First-principles data

| compound | space group | case | theory | remark | ΔE_sub [eV] |
|---|---|---|---|---|---|
| Mo₃Nb₄W | P4/mmm | substitutional Cr on the Mo site (site 1 of 2), on 1 of 12 sublattice sites | HSE06 hybrid DFT | - | 1.58 |
| B₆Co₄O₁₃ | I4̄3m | substitutional Bi on the Co site, on 1 of 8 sublattice sites | DFT (PBEsol) | not the ground state | -0.09 |
| TlSnCl3 | R3c | S substituting for Cl, 1 in 18 | HSE06 hybrid DFT | - | 2.40 |
| Pb2SeTe | Pmm2 | S substituting for Se, 1 in 8 | DFT (PBEsol) | - | 0.12 |
| AsNb₂P | C2 | substitutional Si on the P site (site 2 of 2), on 1 of 9 sublattice sites | r2SCAN meta-GGA | - | 1.59 |
| CuK₂S₄V | Fddd | substitutional As on the S site, on 1 of 16 sublattice sites | DFT-LDA | doubtful: it includes the strain energy of another functional's geometry | 2.53 |
| Pt7Cu2 | P-31m | Ni substituting for Cu, 1 in 6 | DFT (PBEsol) | - | 0.28 |
| Ge₃O₈Ti | Pmmm | substitutional Ga on the Ge site (site 2 of 3), on 1 of 9 sublattice sites | optPBE-vdW | doubtful: it includes the strain energy of another functional's geometry | 0.93 |
| FeHf₂Si₂ | C2/m | substitutional As on the Si site (next to 1 Fe, 7 Hf and 1 Si), on 1 of 12 sublattice sites | HSE06 hybrid DFT | doubtful: it includes the strain energy of another functional's geometry | -0.06 |
| Heusler Co₂FeGe | Fm3̄m | substitutional Al on the Ge site, on 1 of 8 sublattice sites | r2SCAN meta-GGA | - | -1.04 |
| La9In3O2 | P-3m1 | Sn substituting for In (site 2 of 2), 1 in 6 | r²SCAN+SOC | doubtful: it includes the strain energy of another functional's geometry | -0.51 |
| AgCu₂Sb₂Sr | P3̄m1 | substitutional K on the Sr site, on 1 of 4 sublattice sites | vdW-DF-cx | doubtful: it includes the strain energy of another functional's geometry | 1.47 |